Simulation summary

WC gives the (101) Sr4SnP surface in No. 123 (17.4 Å thick film) a DOS within ~0.2 eV of EF of 0.516 states/eV per atom.

LDA predicts that neutral antisite selenium on the silicon sublattice (Se(Si)) in a sheet of SiSbSe3 (calculated in a cell of 30 atoms) (remark: doubtful) has an ionisation energy of 5.4 eV.

LDA predicts that SnHgSe2 in No. 160 (remark: without LO-TO splitting) has a top zone-centre optical mode of 195 cm⁻¹.

CHGNet 0.3.0+D3(BJ) (machine-learned potential) predicts that HfZrMo2O10 in No. 2 has a volume of 16 A^3/atom.

HSE06 predicts that substitutional ruthenium on the nickel site (Ru(Ni)) in monoclinic NiWO4 (site fraction 1/4) (remark: not the ground state) has a substitutional energy of 2.3 eV.

SevenNet-0 (machine-learned potential) predicts that the (110) TiTaMoCo surface in No. 216 (8.7 Å thick film) has a specific surface energy of 2.2 J m⁻².

HSE06 gives TiNbRh6In4 in No. 139 a calculated Eg of 0.0 eV.

r2SCAN gives the (100) surface of CdZnS2 in Pmn21 (5.9 Å film) an electron affinity χ of 3.6 eV.

DD-r2SCANH predicts that Hf9Se2S16 in No. 12 (near pair) has a calculated largest gap near EF of 2.095 eV and a calculated energy of the lowest unoccupied state relative to the highest occupied state of 2.095 eV.

r2SCAN predicts that a neutral missing phosphorus atom (V(P)) (site 1 of 3) in Al4B3P3As4 in No. 160 (calculated in a cell of 56 atoms) has an average nearest-neighbor outward relaxation at the defect site of -0.272 angstrom and a maximum host-atom displacement of 0.417 angstrom.

r2SCAN+rVV10 predicts that Co substituting for Cu (next to 8 Cu and 4 Pt) in Pt2AuCu5 in I4/mmm (1 in 20) has a DOS within ~0.4 eV of EF of 0.405 states/eV per atom, a DOS spin polarization near EF of -9.45 %, a total spin moment ms of the cell of 2.269 μB and a highest spin moment of any atom of 2.122 μB.

PET-OMAD-S (machine-learned potential) gives TlInTe in No. 36 an alloy formation enthalpy from the P63/mmc parent compounds In2Te and Tl2Te of 0.409 meV atom⁻¹.